an added Au atom in a-Si:H (H content 10 at.%) (0 charge state, average over supercells) was studied in PBEsol on r2SCAN geometries (remark: not checked against measurements; a learned potential made the glass; charge or spin leaves the guest in some cells; a saddle is unconfirmed; a lower path may be missing), where its Em for migration 10 Å away from the lowest-energy site equals 1.47 eV. Within DD-PBE0 on r2SCAN geometries, interstitial Ir in amorphous Al2O3 (0 charge state, average over supercells) (remark: not checked against measurements; a learned potential made the glass; a lower path may be missing) is found to have an Em for migration 10 Å away from the lowest-energy site of 2.86 eV. interstitial K in amorphous CaMgSi2O6 (0 charge state, average over supercells) was studied in HSE06 on r2SCAN geometries (remark: not checked against measurements; a learned potential made the glass; charge or spin leaves the guest in some cells; an electronic state is unsure), where its Em for migration 10 Å away from the lowest-energy site equals 2.32 eV. an added Li atom in a-Si:H (H content 10 at.%) (+1 charge state, average over supercells) was studied in r²SCAN (remark: not checked against measurements; a learned potential made the glass; a saddle is unconfirmed), where its Em for migration 10 Å away from the lowest-energy site equals 0.82 eV.